HSE06 gives m-HfO₂ in P21/c with S replacing anions on 1.56% of anion sites (fully relaxed Hf₃₂O₆₃S supercell) (remark: not checked against measurements) a computed band gap (counting any defect levels) of 4.80 eV.

optB86b-vdW on r²SCAN geometries gives Hf migration by the vacancy mechanism in ScAl (Pm-3m) (on Sc's site, paired with a vacancy of Sc, rich limits set by the pure elements or spontaneous vacancies, ignoring other compounds) (remark: the same calculation in r2SCAN missed its lab check; the whole cell distorts, so it may depend on the cell's size; diffusion in real samples may be far faster) an activation energy of diffusion with equilibrium vacancies (Sc-rich) of 2.78 eV and an activation energy of diffusion with equilibrium vacancies (Al-rich) of 1.83 eV.

r²SCAN on r²SCAN+rVV10 geometries gives a Si atom (in C2H7NSi; bonded to H and N, and to N of the surface) of the adsorbed product of the step N-SiH(NMe2)2* + H → N-SiH(NMe2)* + HNMe2 (earlier: SiH(NMe2)3 binds at N-H and loses NMe2 as HNMe2) on β-Si3N4(0001) with 6.0 NH2 and 6.0 NH per nm² (coverage 0.67 per nm²) (remark: the product may have lower forms) a Bader charge of Si (ground state) of 2.13 e, a Bader charge of Si (with the core hole, counting its charge) of 1.89 e, a local spin moment of Si (ground state) of 0.23 μB, a local spin moment of Si (with the core hole) of 0.19 μB and an adsorbate's gain of Bader electrons with the core hole (which overstates the charge transfer) of 0.44.

r²SCAN-D4/SMD//B3LYP-D4 with no outer waters predicts that the aqueous conversion of [WOF4(H2O)]⁻ (distorted octahedral, doublet) to [WOF4]⁻ (square pyramidal, doublet) (H₂O(l) used to balance the equation) (remark: not checked against measurements) has a standard Gibbs energy change at 25 °C of 11.6 kJ/mol.